Simulation summary

Cs$_2$CuTaS$_4$ (No. 70); r2SCAN+rVV10; ρ: 4.40 g/cm^3; cohesive energy E$_c$: 4.61 eV per atom
ordered PBr$_{3.5}$Cl$_{5.5}$ (No. 1); r2SCAN+D4; ρ: 2.60 g/cm^3
BaMg$_2$IrH$_8$ (No. 164); r2SCAN meta-GGA; ρ: 4.77 g/cm^3; formation energy ΔE$_{cp}$ relative to the most competing phases: 38 meV/atom; cohesive energy E$_c$: 3.07 eV per atom; Fermi-level density of states: 0.14 per eV per atom
NaMn3O6 (C2/m); r2SCAN+U; ρ: 3.81 g/cm^3
KIrS$_2$ (No. 166); r2SCAN+rVV10; ρ: 6.24 g/cm^3; formation energy ΔE$_{cp}$ relative to the most competing phases: -82 meV/atom; cohesive energy E$_c$: 4.55 eV per atom
YCo$_3$ (No. 63); r2SCAN meta-GGA; ρ: 7.05 g/cm^3; formation energy ΔE$_{cp}$ relative to the most competing phases: 191 meV/atom; cohesive energy E$_c$: 4.51 eV per atom; Fermi-level density of states: 0.82 per eV per atom
K3As7 (P1); r2SCAN+rVV10; ρ: 3.27 g/cm^3; formation energy ΔE$_{cp}$ relative to the most competing phases: 54 meV/atom; cohesive energy E$_c$: 2.81 eV per atom
Ta$_3$Co$_8$Be$_3$ (No. 225), spin polarization neglected; r2SCAN meta-GGA; ρ: 11.11 g/cm^3; cohesive energy E$_c$: 5.33 eV per atom; Fermi-level density of states: 0.95 per eV per atom
S$_8$O (No. 4); r2SCAN+D4; ρ: 2.06 g/cm^3; formation energy ΔE$_{cp}$ relative to the most competing phases: 56 meV/atom; vs experimental value: S8O (Pca21): density 2.13 g/cm³
NaLiGeO$_3$ (No. 7); r2SCAN meta-GGA; ρ: 3.41 g/cm^3; cohesive energy E$_c$: 4.52 eV per atom
Sc2Fe (P-1); r2SCAN meta-GGA; ρ: 4.07 g/cm^3; cohesive energy E$_c$: 4.21 eV per atom; Fermi-level density of states: 0.647 per eV per atom
LuHfTaO$_6$ (No. 8); r2SCAN meta-GGA; ρ: 10.02 g/cm^3; formation energy ΔE$_{cp}$ relative to the most competing phases: 96 meV/atom; cohesive energy E$_c$: 7.47 eV per atom
Li$_4$MnNiN$_2$ (No. 51); r2SCAN meta-GGA; ρ: 3.29 g/cm^3; formation energy ΔE$_{cp}$ relative to the most competing phases: 103 meV/atom; cohesive energy E$_c$: 3.41 eV per atom; Fermi-level density of states: 0.24 per eV per atom
AcFeSi (No. 129); r2SCAN+rVV10; ρ: 7.74 g/cm^3; formation energy ΔE$_{cp}$ relative to the most competing phases: 85 meV/atom; cohesive energy E$_c$: 4.91 eV per atom; Fermi-level density of states: 0.73 per eV per atom
aragonite-type AmBO$_3$; r2SCAN+rVV10; ρ: 8.75 g/cm^3; formation energy ΔE$_{cp}$ relative to the most competing phases: 18 meV/atom; cohesive energy E$_c$: 6.57 eV per atom
Sr2TiTaO6 (P-1); r2SCAN+U; ρ: 6.52 g/cm^3; formation energy ΔE$_{cp}$ relative to the most competing phases: -19 meV/atom
Tb$_8$CoGa$_3$ (No. 186); r2SCAN meta-GGA; ρ: 8.50 g/cm^3; formation energy ΔE$_{cp}$ relative to the most competing phases: -29 meV/atom
Bi$_2$Fe$_2$Mo$_2$O$_{13}$ (No. 149); r2SCAN meta-GGA; ρ: 5.21 g/cm^3; cohesive energy E$_c$: 4.92 eV per atom
B1 MgSe; r2SCAN meta-GGA; ρ: 4.18 g/cm^3; formation energy ΔE$_{cp}$ relative to the most competing phases: 11 meV/atom; cohesive energy E$_c$: 3.58 eV per atom; vs experimental value: density 4.2 g/cm³ (rock salt); MgSe (phase not stated): cohesive energy 662 kJ/mol, or 3.43 eV per atom (heats of formation)
NaGa$_2$H$_7$ (No. 15); r2SCAN meta-GGA; ρ: 1.86 g/cm^3; cohesive energy E$_c$: 2.35 eV per atom
LiAgCrF6 (C2); r2SCAN+U; ρ: 4.36 g/cm^3; formation energy ΔE$_{cp}$ relative to the most competing phases: -6 meV/atom
TaFeCoGe (No. 216); r2SCAN meta-GGA; ρ: 11.88 g/cm^3; cohesive energy E$_c$: 5.48 eV per atom; Fermi-level density of states: 0.199 per eV per atom
Ni$_3$V$_2$O$_8$ (No. 166); r2SCAN+rVV10; ρ: 4.99 g/cm^3; cohesive energy E$_c$: 5.63 eV per atom; vs experimental value: Ni3V2O8 (Cmce): density 4.86 g/cm³ (powder, X-ray density, X-ray and neutron diffraction)
Li$_2$TiF$_6$ (No. 162); r2SCAN meta-GGA; ρ: 3.23 g/cm^3; formation energy ΔE$_{cp}$ relative to the most competing phases: -51 meV/atom; cohesive energy E$_c$: 4.96 eV per atom
NiFeO$_2$(OH) (No. 160); r2SCAN+rVV10; ρ: 4.90 g/cm^3; formation energy ΔE$_{cp}$ relative to the most competing phases: 54 meV/atom; cohesive energy E$_c$: 4.82 eV per atom
Y$_2$Fe (No. 140); DFT (PBE); ρ: 5.39 g/cm^3; formation energy ΔE$_{cp}$ relative to the most competing phases: 124 meV/atom; cohesive energy E$_c$: 4.34 eV per atom; Fermi-level density of states: 1.32 per eV per atom
Nb3Ni3Si2B (P-62m); r2SCAN meta-GGA; ρ: 7.58 g/cm^3; formation energy ΔE$_{cp}$ relative to the most competing phases: 184 meV/atom; cohesive energy E$_c$: 5.96 eV per atom; Fermi-level density of states: 0.92 per eV per atom
Gd$_2$Ir$_3$Ga (No. 166); DFT (PBE); ρ: 14.48 g/cm^3; formation energy ΔE$_{cp}$ relative to the most competing phases: 10 meV/atom; cohesive energy E$_c$: 6.13 eV per atom; Fermi-level density of states: 0.53 per eV per atom
BiOCl (P4/ncc); r2SCAN+rVV10; ρ: 6.94 g/cm^3; formation energy ΔE$_{cp}$ relative to the most competing phases: 36 meV/atom; cohesive energy E$_c$: 3.70 eV per atom; vs experimental value: BiOCl (bismoclite, P4/nmm): density 7.5 g/cm³
K$_2$LaBr$_5$ (No. 62); r2SCAN+rVV10; ρ: 4.02 g/cm^3; formation energy ΔE$_{cp}$ relative to the most competing phases: -37 meV/atom; cohesive energy E$_c$: 3.86 eV per atom; vs experimental value: K2LaBr5 (Pnma): density 3.9 g/cm³ (single crystal, Ce-doped)
Mn2VSbO6 (R3); r2SCAN meta-GGA; ρ: 5.53 g/cm^3; formation energy ΔE$_{cp}$ relative to the most competing phases: 82 meV/atom; cohesive energy E$_c$: 5.08 eV per atom
Si$_2$ClF$_7$ (No. 160); r2SCAN+D4; ρ: 2.08 g/cm^3; formation energy ΔE$_{cp}$ relative to the most competing phases: 20 meV/atom